With transition-state theory on r2SCAN+rVV10, we obtain for the reaction [C4H10O3P]* + Mo(PhEt)2 → [C4H10O3P]Mo(PhEt)* + PhEt (Mo(PhEt)2 = bis(ethylbenzene)molybdenum) at a full inhibitor layer of butylphosphonic acid (bound by BuPO3H2 → PC4H10O3* + ½ H2; 5.9 per nm²) on bare molybdenum(110) (A = 1.54 nm², P = 10 Pa) (remark: not checked against measurements; a structure isn't fully relaxed; from a constrained structure, not a true saddle; with estimated vibrations) an Arrhenius Ea of the reaction from the adsorbed state at 250 °C of 7.43 eV, a log10 of the forward prefactor in s⁻¹ at 250 °C, with the adsorbed state as the initial state of 12.5, a log k (base 10, k in s⁻¹) for the surface reaction from the adsorbed state at 250 °C of -59.1 and a log10 of the reactive sticking probability at 250 °C of -73.6.
Calculations on the gas-phase ion-pair dissociation e⁻ + ZnFI → ZnF⁺ + I⁻ + e⁻ with B2GP-PLYP-D3(BJ)//ωB97X-D3(BJ) (remark: not checked against measurements) yield a thermochemical threshold at 0 K of 9.73 eV.
Calculations on a surface O atom (bonded to 3 Al, and to Zn of the adsorbate; 0.1 Å below the adsorbate-free surface's top heavy atom; one of 2 alike) beside reacted ZnMe2 (split into CH3Zn (on O) and CH3 (on Al)) on pristine (0001) facet of α-phase Al2O3 (surface coverage 0.73 nm⁻²) with r2SCAN ΔSCF on r2SCAN+rVV10 geometries (remark: its lab check passed, but had no case like this; other products may be lower) yield an O 1s core-level binding energy (CLBE, from the surface's pre-adsorption vacuum level, aligned to one measured peak) of 535.41 eV, an O 1s binding energy shift relative to the substrate peak of 0.08 eV, a ΔBE_initial(O 1s) vs. substrate peak of 0.02 eV and a screening component of the substrate-referenced oxygen 1s binding-energy shift of 0.06 eV.
With ωB97X-D3(BJ), we obtain for gaseous TaEtCl2⁺ (doublet, rearranged, cation of: dichloro(ethyl)tantalum) a minimum Ta-C distance of 2.081 Å and a minimum Ta-Cl distance of 2.216 Å.
Calculations on beta1-NiZn (space group P4/mmm) with RPBE//rev-vdW-DF2 (remark: not checked against measurements) yield a heat of formation of -0.2 eV atom⁻¹.
With a collision-limit estimate on ωB97M(2)//PBE0-D3(BJ), we obtain for the gas-phase reaction Si(iBu)(NMe2)3 → Si(NMe2)3 + iBu (remark: not checked against measurements) a log10 of an upper bound on the high-pressure rate constant in s⁻¹ at 200 °C of -20.1, a log10 of an upper bound on the high-pressure rate constant in s⁻¹ at 300 °C of -12.8 and a log10 of an upper bound on the high-pressure rate constant in s⁻¹ at 400 °C of -7.7.
Calculations on a pair of neutral Al and Cl atoms in vacuum (different orbitals for different spins, lowest state found) with scalar-relativistic r2SCAN yield a net unpaired electron count at an internuclear distance of 1.5 Å of 0.00, a net unpaired electron count at an internuclear distance of 1.6 Å of 0.00 and a net unpaired electron count at an internuclear distance of 1.8 Å of 0.00.
Calculations on adsorbed AlCl4 on Al-terminated Al3Ti(110) with rev-vdW-DF2 (remark: some starts fell apart, so it may be short-lived) yield a net charge of the adsorbed species by Bader analysis of -2.08 e, a work function change upon adsorption at one adsorbate per 1.4 nm² of 0.50 eV and a maximum harmonic vibrational wavenumber of the adsorbate of 290 cm^-1.